First-principles data

Zr2S in P6_3/mmc | HSE06 hybrid DFT | cell volume per atom: 20.1 A^3/atom
CoCr3 in Pm-3n, +1.6% [001] uniaxial strain | DFT (PBEsol) | near-Fermi-level density of states (DOS, window half-width ≈ 0.2 eV): 1.446 states/eV per atom | spin polarisation near the Fermi level: -9.37 % | largest single-site spin moment (m_max): 0.694 μ_B | MAE (positive for easy axis): -0.006 meV atom⁻¹ | MCA energy density (+ easy axis, − easy plane): -0.090 MJ/m³ | atomic orbital magnetic moment (most magnetic element): 0.036 μ_B